We ran r²SCAN on hexagonal Na3P [P63/mmc] and found that its ΔE_f is -0.47 eV/atom. Experiment gives it a formation enthalpy of -32 kcal/mol (Na3As type).
We ran r2SCAN+U on Pb2MnWO6 [Fm-3m] and found that its ΔE_f is -1.84 eV/atom.
When YAu8In [Pm] is calculated with GGA-PBE, the ΔE_f is -0.33 eV/atom.
We ran r²SCAN on Au4In2Sm [No. 139] and found that its ΔE_f is -0.53 eV/atom.
When Cs5MnS3I [P1] is calculated with GGA-PBE, the ΔE_f is -1.04 eV/atom.
We ran r²SCAN on AgI4Na2 [No. 194] and found that its ΔE_f is -0.85 eV/atom.
When N2S3O2 [P21] is calculated with r2SCAN+rVV10, the ΔE_f is -0.15 eV/atom.
We ran r²SCAN on AgLi2NaSe2 [No. 72] and found that its ΔE_f is -1.06 eV/atom.
We ran GGA-PBE on K3LiO6Pd2 [No. 12] (no spin) and found that its ΔE_f is -1.04 eV/atom.
When CrNi4V [No. 47] is calculated with r²SCAN, the ΔE_f is -0.11 eV/atom.
We ran r2SCAN+U on CdFe2O5Sr [No. 9] and found that its ΔE_f is -1.95 eV/atom.
When potassium peroxide (K2O2) [No. 64] (no spin) is calculated with r²SCAN, the ΔE_f is -1.18 eV/atom. In the lab, K2O2 (Cmce) shows a formation enthalpy of -494.1 kJ/mol (298.15 K).